hexagonal Os (space group P6₃/mmc, No. 194), suspended 0.64 nm diameter [0001]-oriented nanowire, 10 atoms per repeat, 300 K, current along the wire
functional: PBEsol + non-self-consistent spin-orbit coupling on rescaled r2SCAN geometries
remark: not checked against measurements; functionals differ widely on its moments; run without spin, though it may be magnetic
ballistic conductance: 4.95 G₀
ballistic conductance per cross-sectional area: 1.19 ×10¹⁵ S/m²
ratio to the bulk's ballistic conductance per area: 0.851
ratio to the bulk's conductivity (at the same constant relaxation time): 0.345

tetragonal CuAl₂ (space group I4/mcm, No. 140), suspended 1.72 nm diameter [001]-oriented nanowire, 78 atoms per repeat, as Al52Cu26, 300 K, current along the wire
functional: r2SCAN meta-GGA
remark: not checked against measurements; the k-mesh may miscount a channel
ballistic conductance: 13.6 G₀
ballistic conductance per cross-sectional area: 0.452 ×10¹⁵ S/m²
ratio to the bulk's ballistic conductance per area: 0.405
ratio to the bulk's conductivity (at the same constant relaxation time): 0.178

cubic Ag (space group Fm3̄m, No. 225), suspended 0.55 nm diameter [110]-oriented nanowire, 4 atoms per repeat, 300 K, current along the wire
functional: PBEsol on rescaled r2SCAN geometries
remark: not checked against measurements
ballistic conductance (Fermi level shifted by -0.2 eV): 2.97 G₀
ballistic conductance (Fermi level shifted by -0.1 eV): 3.00 G₀
ballistic conductance (Fermi level shifted by +0.1 eV): 3.00 G₀
ballistic conductance (Fermi level shifted by +0.2 eV): 3.04 G₀

cubic RhAl (space group Pm3̄m, No. 221), suspended 0.96 nm diameter [111]-oriented nanowire, 28 atoms per repeat, as Al14Rh14, 300 K, current along the wire
functional: PBEsol on rescaled r2SCAN geometries
remark: not checked against measurements
ballistic conductance: 5.12 G₀
ballistic conductance per cross-sectional area: 0.555 ×10¹⁵ S/m²
ratio to the bulk's ballistic conductance per area: 1.29
ratio to the bulk's conductivity (at the same constant relaxation time): 0.396

IrAl (space group Pm-3m), free-standing 0.8 nm diameter [110] nanowire, 16 atoms per repeat, as Al8Ir8, 300 K, current along the wire
functional: RPBE on rescaled r2SCAN geometries
remark: not checked against measurements
ballistic conductance (Fermi level shifted by -0.2 eV): 4.02 G₀
ballistic conductance (Fermi level shifted by -0.1 eV): 4.01 G₀
ballistic conductance (Fermi level shifted by +0.1 eV): 5.05 G₀
ballistic conductance (Fermi level shifted by +0.2 eV): 6.38 G₀

orthorhombic PtSi (space group Pnma, No. 62), suspended 1.03 nm diameter [010]-oriented nanowire, 20 atoms per repeat, as Pt10Si10, 300 K, current along the wire
functional: PBEsol on rescaled r2SCAN geometries
remark: not checked against measurements
ballistic conductance (Fermi level shifted by -0.2 eV): 5.47 G₀
ballistic conductance (Fermi level shifted by -0.1 eV): 4.99 G₀
ballistic conductance (Fermi level shifted by +0.1 eV): 6.07 G₀
ballistic conductance (Fermi level shifted by +0.2 eV): 6.24 G₀

hexagonal MoP (space group P6̄m2, No. 187), suspended 0.95 nm diameter [21̄1̄0]-oriented nanowire, 16 atoms per repeat, as Mo8P8, 300 K, current along the wire
functional: RPBE on rescaled r2SCAN geometries
remark: not checked against measurements
ballistic conductance (Fermi level shifted by -0.2 eV): 6.13 G₀
ballistic conductance (Fermi level shifted by -0.1 eV): 5.50 G₀
ballistic conductance (Fermi level shifted by +0.1 eV): 5.32 G₀
ballistic conductance (Fermi level shifted by +0.2 eV): 5.18 G₀

cubic Rh (space group Fm3̄m, No. 225), suspended 1.06 nm diameter [111]-oriented nanowire, 42 atoms per repeat, 300 K, current along the wire
functional: r2SCAN meta-GGA
remark: not checked against measurements; magnetic here, unlike the bulk, perhaps spuriously; functionals differ widely on its moments; the k-mesh may miscount a channel
ballistic conductance (Fermi level shifted by -0.2 eV): 5.86 G₀
ballistic conductance (Fermi level shifted by -0.1 eV): 6.23 G₀
ballistic conductance (Fermi level shifted by +0.1 eV): 5.72 G₀
ballistic conductance (Fermi level shifted by +0.2 eV): 4.77 G₀